Task: estimate the r2SCAN+rVV10 result for a neutral Bi vacancy in rhombohedral Bi2Se3 (R-3m) (Bi-rich).
Answer: defect formation energy 2.88 eV

Task: estimate the r²SCAN result for a neutral vacancy on the O sublattice ($\mathrm{v_{O}}$) in V$_{2}$SiO$_{5}$ (#2) (O-rich regime).
Answer: defect formation energy 5.42 eV

Q: What does r²SCAN give for a neutral N vacancy in InZr4N3 (P63/mmc) (N-rich)?
A: The defect formation energy is 3.81 eV.

Q: What does r²SCAN give for a neutral vacancy on the Ag sublattice ($\mathrm{V_{Ag}}$) in Ag$_{3}$Ge$_{5}$P$_{6}$ (#217) (Ag-rich regime)?
A: The defect formation energy is 1.03 eV.

Task: estimate the r²SCAN result for a neutral vacancy on the O sublattice ($\mathrm{V_{O}}$) in ZnInAlO$_{4}$ (#63) (O-rich regime).
Answer: defect formation energy 5.20 eV

Q: What does r2SCAN+rVV10 give for a neutral Te vacancy in MgCd2Te3 (Cc) (Te-rich)?
A: The defect formation energy is 3.00 eV.

Q: What does r2SCAN+U give for a neutral vacancy on the Mo sublattice ($\mathrm{V_{Mo}}$) in orthorhombic Cr$_{2}$Mo$_{3}$O$_{12}$ (#60) (Mo-rich regime)?
A: The defect formation energy is 10.77 eV.

Task: estimate the r²SCAN result for a neutral vacancy on the O sublattice ($\mathrm{V_{O}}$) in SrNbO$_{3}$ (#62) (O-rich regime).
Answer: defect formation energy 6.56 eV

Task: estimate the r²SCAN result for a neutral vacancy on the Nb sublattice ($\mathrm{V_{Nb}}$) in Nb$_{5}$Ga$_{4}$ (#193) (Nb-rich regime).
Answer: defect formation energy 1.84 eV

Q: What does r²SCAN give for a neutral vacancy on the Nb sublattice ($\mathrm{V_{Nb}}$) in InNb$_{3}$O$_{9}$ (#9) (Nb-rich regime)?
A: The defect formation energy is 13.37 eV.

Q: What does r2SCAN+rVV10 give for a neutral vacancy on the Cu sublattice ($\mathrm{V_{Cu}}$) in K$_{3}$Er$_{4}$Cu$_{5}$Te$_{10}$ (#31) (Cu-rich regime)?
A: The defect formation energy is -0.43 eV.

Task: estimate the r2SCAN+rVV10 result for a neutral Te vacancy in AlGeTe3 (P-31m) (Te-rich).
Answer: defect formation energy 1.13 eV